1. NaGaTe2 in P-4m2: r2SCAN photon energy at which the absorption coefficient reaches 10 μm⁻¹ 2.625 eV, reflectance at 589 nm 22.62 %, real part of the complex refractive index at 589 nm 2.808, imaginary part of the refractive index at 589 nm 0.120, real part of the complex refractive index at 193 nm 1.750, imaginary part of the refractive index at 193 nm 2.136
2. Hf$_{2}$Zr$_{7}$C$_{6}$ in No. 1: r2SCAN N(E) within ~0.4 eV of E$_{F}$ 0.483 states/eV per atom